formula; symmetry; case; method; remark; result; expt.
Mn-Fe-Ni compound MnFe₃Ni₂; P4/mmm; -; PET-OMat-S (machine-learned potential); -; "C44 131.5 GPa; Poisson's ratio νH in the Hill approximation 0.246"; -
Ga₂NP; R3m; point defect S_P, 1 of 7 replaced; DFT-PBEsol; -; DOS within ~0.4 eV of EF 0.085 states/eV per atom; -
delta′-Ti₂N(0 0 1); I4₁/amd; thickness t = 8.8 Å; DFT (r2SCAN); -; DOS within ~0.2 eV of EF 0.485 states/eV per atom; -
MgZn₂O₃ (magnesium zinc oxide); Immm; -; DFT-PBEsol; -; volume per atom 9.6 Å^3/atom; -
BaZrO₃ (barium zirconium oxide); I4/mcm; neutral point defect V_Ba, vs. pure elements, 30 atoms/cell; DFT-PBE; -; defect formation enthalpy ΔHf 8.25 eV; -
CdZn₂Te₃ (cadmium zinc telluride); I4̄m2; (1 0 0) surface, thickness t = 8.8 Å; DFT (r2SCAN); -; specific surface energy 0.28 J m⁻²; -
In₂GaN₃ (indium gallium nitride); Cmc2₁; (1 0 0) surface, thickness t = 15.6 Å; DFT-PBE; -; specific surface energy 1.38 J m⁻²; -
rosiaite-type CaSb₂O₆(112̄0); -; thickness t = 5.3 Å; DFT-PBEsol; -; specific surface energy 1.33 J m⁻²; -
SnGeSSe; R3m; neutral point defect V_S, vs. pure elements, 28 atoms/cell; PET-MAD-S 1.6 (machine-learned potential); doubtful: it relaxed to a cell whose proportions differ from the given one's by over 8%; defect formation enthalpy ΔHf 2.34 eV; -
Zr-Ni compound Zr₂Ni; I4/mcm; (1 0 1) surface, thickness t = 10.0 Å; DFT-PBEsol; -; DOS within ~0.2 eV of EF 1.156 states/eV per atom; -
AsGaSe₂Te; Cm; ultrathin sheet, 2 monolayers; LAK; doubtful; vacuum work function 5.45 eV; -
TiNbO4; I-4m2; (100) surface, 7.8 Å film; DFT-PBEsol; -; magnetization M 0.00 μB/atom; -
TiO2-II; Pbcn; (010) surface, 11.0 Å film; hybrid DFT (HSE06); -; ionisation energy 8.13 eV; TiO2 (anatase, I41/amd): ionisation energy 7.3 eV (valence band maximum relative to vacuum)
Sc4AlN5; C2/m; (100) surface, 9.1 Å film; DFT-PBE; -; specific surface energy 3.31 J m⁻²; -
α-quartz SiO2; P3221; Ga substituting for Si, 1 in 9; DFT (r2SCAN); -; "lattice parameter along the a axis 4.972 Å; unit-cell edge length c 5.444 Å; average bond length at the dopant site (4 nearest neighbors) 1.808 Å; relative variation of the volume per atom 3.434 %"; -
zinc-blende InN; -; neutral point defect V_N, 32-atom simulation cell; DFT (r2SCAN); -; "average outward relaxation of the first-neighbor shell around the defect -0.039 Å; maximum change in position of a host atom 0.039 Å"; -